[r2SCAN] C15b Laves phase MgCu₄Sn: colour CIELAB (L*) = 89, colour CIELAB (a*) = -1, colour CIELAB (b*) = 5, colour CIELAB (C*) = 5
[r2SCAN] monoclinic Ni₈BP₂ (space group C2/m): colour CIELAB (L*) = 77, colour CIELAB (a*) = 2, colour CIELAB (b*) = 2, colour CIELAB (C*) = 2
[r2SCAN] HfNb2Si (space group Cmcm): colour CIELAB (L*) = 79, colour CIELAB (a*) = -3, colour CIELAB (b*) = 6, colour CIELAB (C*) = 7
[r2SCAN] monoclinic BaCa₅Au₆ (space group P2/m): colour CIELAB (L*) = 68, colour CIELAB (a*) = 17, colour CIELAB (b*) = 8, colour CIELAB (C*) = 19
[r2SCAN] cubic CaLaIn₂ (space group Fm3̄m): colour CIELAB (L*) = 86, colour CIELAB (a*) = -4, colour CIELAB (b*) = 1, colour CIELAB (C*) = 4
[r2SCAN] monoclinic Ca₃Mg₂Zn₂ (space group C2/m): colour CIELAB (L*) = 90, colour CIELAB (a*) = 1, colour CIELAB (b*) = 6, colour CIELAB (C*) = 6
[r2SCAN] tetragonal ScZr₂NbO (space group P4/mmm): colour CIELAB (L*) = 81, colour CIELAB (a*) = -2, colour CIELAB (b*) = 5, colour CIELAB (C*) = 6
[r2SCAN] tetragonal V₂AuGa (space group P4/mmm): colour CIELAB (L*) = 75, colour CIELAB (a*) = 0.00, colour CIELAB (b*) = -4, colour CIELAB (C*) = 4